First-principles data

HSE03 run on CeAgAs2 in P4/nmm finished: computed band gap Eg = 0.00 eV
HSE06 run on CaFeO₂Cl in #12, (100) facet, 18.7 Å slab (remark: not the ground state) finished: computed band gap Eg = 2.16 eV
HSE06 run on Co₂PtNi₂ in #139 finished: computed band gap Eg = 0.00 eV
HSE06 run on SrPd4Si2 in P42/mnm finished: computed band gap Eg = 0.00 eV
TASK run on FrAlGe in #129 finished: computed band gap Eg = 0.00 eV
HISS run on ordered Ga₀.₈Al₀.₂Sb in #82 finished: computed band gap Eg = 1.43 eV [measured: Ga0.8Al0.2Sb (alloy, F-43m): band gap 0.94 eV (300 K, cast ingot, p-type 8.6e17 to 2.8e18 cm-3, optical)]
HSE06 run on CaNbB4, (11-20) film, about 8 Å thick, with Ba for the outermost Ca finished: computed band gap Eg = 0.00 eV
HSE06 run on ordered Mg₀.₆Zn₀.₄S₀.₂Te₀.₈ in #8 finished: computed band gap Eg = 1.66 eV
r2SCAN+rVV10 run on Pd₃In in #194, (0001) facet, 11.3 Å slab finished: computed band gap Eg = 0.00 eV
HISS run on RbAgO₂ in #63, (100) facet, 11.6 Å slab finished: computed band gap Eg = 3.04 eV
HSE06+D3(BJ) run on TaMo2S3Se3 in Cm finished: computed band gap Eg = 0.00 eV
HSE06 run on ZnNbF₆ in #149, (112̄0) facet, 7.5 Å slab finished: computed band gap Eg = 0.00 eV
HSE06 run on ScGe₃ in #63, (001) facet, 7.6 Å slab finished: computed band gap Eg = 0.00 eV
HSE06@PBE run on Ba₂HfO₄ in #139, (001) facet, 13.3 Å slab (remark: doubtful: the cell, or its vacuum, may be too small for this result) finished: computed band gap Eg = 4.05 eV
PBEsol run on FeCo4 in R-3m finished: computed band gap Eg = 0.00 eV
HSE06 run on Ti₂RhN in #166, (112̄0) facet, 8.7 Å slab finished: computed band gap Eg = 0.00 eV